| Formula | System | Method | Remark | Result |
|---|---|---|---|---|
| non-crystalline Zn$_{0.74}$Ga$_{0.26}$O$_{1.13}$ | - | r2SCAN+rVV10 | a learned potential made the glass | high-frequency dielectric constant 4.00; static dielectric constant κ 12.8 |
| non-crystalline Si$_{0.87}$Ta$_{0.13}$O$_{2.06}$ | - | HSE06 | a learned potential made the glass | computed gap with tail states 5.973 eV |
| non-crystalline lanthanum aluminum hafnium oxynitride (Al/(La+Al+Hf) = 0.35, Hf/(La+Al+Hf) = 0.26, N/(N+O) = 0.5) | - | r2SCAN+rVV10 | a learned potential made the glass | density 6.358 g/cm³; Young modulus 109.395 GPa; average coordination number of the cations 5.258; average distance between bonded atoms 2.234 Å; formation energy -2.500 eV per atom |
| non-crystalline In–O (40 at.% In and 60 at.% O) | In-site Mn, ⟨…⟩ over sites | HSE06 | this method failed its lab check; a learned potential made the glass | U_eff = E(q+1) + E(q−1) − 2E(q) at q = 0 1.21 eV |